Simulation summary

Calculations on the point defect Gd_In in ordered In0.25Al0.75P [P-43m] (ordered alloy) with DD-RSH-CAM yield a nearest-neighbour Gd–P distance, charge state 0 of 2.65 Å and a Δr(Gd) from the lattice site, q = 0 of 0.02 Å.